DFT results

We ran r2SCAN on HSE06 geometries on a defect pair of the C vacancy and a Mg-for-Si substitution in 4H-SiC (#186) (4H polytype, charge +1, spin 1/2, on the hexagonal site of Si and the quasi-cubic site of C, about C1 symmetry, nucleus: Si with 4 C at 1.85 to 1.89 Å, 1.85 Å from the atom with the most spin, mean of 2 alike) (remark: the isotropic part lacks core polarization) and found that its Fermi-contact hyperfine coupling a for silicon-29 is 24.2 MHz and its silicon-29 dipolar hyperfine coupling constant (A∥ − A_iso)/2 is -1.10 MHz.
We ran r2SCAN on HSE06 geometries on a defect pair of Pt at a substitutional site and N at a substitutional site in Si (charge 0, spin 1/2, about C1 symmetry, nucleus: Si with 4 Si at 2.35 to 2.38 Å, 3.81 Å from the atom with the most spin) (remark: this charge is never the stable one; the isotropic part lacks core polarization) and found that its Fermi-contact hyperfine coupling a for silicon-29 is -38.6 MHz and its silicon-29 dipolar hyperfine coupling constant (A∥ − A_iso)/2 is -4.06 MHz.
When interstitial C in beta-Si3N4 (P63/m) (charge 0, spin 1, about Cs symmetry, nucleus: Si with 3 N at 1.71 to 1.74 Å and 1 C at 1.86 Å, 2.35 Å from the atom with the most spin) is calculated with PBEsol on HSE06 geometries (remark: the isotropic part lacks core polarization), the Fermi-contact hyperfine coupling a for silicon-29 is -41.5 MHz and the silicon-29 dipolar hyperfine coupling constant (A∥ − A_iso)/2 is -3.80 MHz.